Simulation summary

When NiCu (Pmma) (on the lattice of PtCu) is calculated with AM05, the net moment is 0.18 μB/atom.